According to r2SCAN+U+rVV10, Rb2MnCl4F2 [I4/mmm] has a mean Bader charge (Rb) of 0.88 e, a mean Bader charge (Mn) of 1.87 e, a mean Bader charge (Cl) of -0.57 e and a mean Bader charge (F) of -0.68 e.